First-principles data

Formula  Method  Remark  Adsorption free energy in the harmonic approximation at 200 °C and 10 Pa [eV]  Adsorption free energy in the harmonic approximation at 300 °C and 10 Pa [eV]  Adsorption free energy in the harmonic approximation at 400 °C and 10 Pa [eV]
O2 adsorbed on Si-terminated MnP-type RhSi(011) (axes b < a < c)  optB88-vdW//rev-vdW-DF2  the same calculation in rev-vdW-DF2 missed its lab check on binding energies  -1.20  -0.96  -0.72
MoOF2 on Mo(321)  r²SCAN+rVV10//rev-vdW-DF2  the same calculation in rev-vdW-DF2 missed its lab check on binding energies; some starts fell apart, so it may be short-lived  -4.28  -3.98  -3.68
Al(C2H5)Cl2 adsorbed on Al/Co-terminated CoAl(110)  RPBE//rev-vdW-DF2  the same calculation in rev-vdW-DF2 missed its lab check on binding energies; some starts fell apart, so it may be short-lived  0.57  0.84  1.10
Co(CH2CHCH2)(CO)3 adsorbed on Co/Si-terminated CoSi(100)  r²SCAN+rVV10//rev-vdW-DF2  the same calculation in rev-vdW-DF2 missed its lab check on binding energies; the energy of spin polarization is rev-vdW-DF2's; some starts fell apart, so it may be short-lived; the slab's lower magnetic state isn't used  -0.81  -0.50  -0.18